{"formula": "WIr3", "sg": "Pm-3m", "xc": "PBEsol", "elastic constant C44 [GPa]": 270.6, "Poisson's ratio (Hill average)": 0.248, "longitudinal speed of sound in a polycrystal [km/s]": 5.625, "transverse speed of sound in a polycrystal [km/s]": 3.255, "elastic Debye temperature [K]": 442.4}
{"formula": "monoclinic Hg2Zn2STe3", "sg": "No. 6", "case": "at a pressure of 2 GPa", "xc": "PET-OMat-S (machine-learned potential)", "volume [Å³/atom]": 29.3}
{"formula": "rhombohedral Hg4CdSeTe4", "sg": "No. 160", "xc": "PBEsol", "volume [Å³/atom]": 33.3}
{"formula": "tetragonal SnHg4Se4Te", "sg": "No. 119", "xc": "LDA", "volume [Å³/atom]": 30.8}
{"formula": "MoNiCu", "sg": "P-6m2", "xc": "PBEsol", "lattice constant a [Å]": 4.101, "lattice constant c [Å]": 2.503, "density [g/cm³]": 9.939, "mean distance to the nearest neighbour [Å]": 2.413}
{"formula": "SnZrS3Se", "sg": "Cm", "xc": "r²SCAN+D3(BJ)-ATM", "formation energy [eV/atom]": -1.12}
{"formula": "trigonal Al2BP3", "sg": "No. 156", "case": "uniaxial [0001] strain of +3%", "xc": "GW (G0W0@HSE06)", "theoretical smallest direct gap [eV]": 2.520}
{"formula": "MgHfF6", "sg": "Fm-3m", "xc": "r2SCAN", "mean electron effective mass [m_e]": 0.62}
{"formula": "ZrAuCd4", "sg": "P6/mmm", "xc": "HSE06", "density of states within about 0.2 eV of the Fermi level [states/eV per atom]": 0.436}
{"formula": "orthorhombic HfSnGe2O8", "sg": "No. 65", "xc": "PBEsol", "transverse speed of sound in a polycrystal [km/s]": 3.882, "elastic Debye temperature [K]": 581.3}
{"formula": "delafossite CuAlO2", "sg": "R-3m", "case": "-2% uniaxial strain along [0001]", "xc": "CAM-B3LYP", "theoretical smallest direct gap [eV]": 7.192}
{"formula": "tetragonal LaY4Au", "sg": "No. 123", "xc": "r2SCAN", "volume [Å³/atom]": 30.6}
{"formula": "tetragonal HfTiAg2", "sg": "No. 99", "xc": "LDA", "formation energy [eV/atom]": -0.12}
{"formula": "orthorhombic Ca2Cu3", "sg": "No. 71", "xc": "r2SCAN", "phonon-limited resistivity at 300 K [μΩ cm]": 13.4}
{"formula": "monoclinic Na6H4IBr", "sg": "No. 12", "xc": "r2SCAN", "remark": "without LO-TO splitting", "highest zone-center phonon frequency [cm-1]": 780}
{"formula": "monoclinic Nb2Re3", "sg": "No. 12", "xc": "PET-OMat-S (machine-learned potential)", "volume [Å³/atom]": 16.2}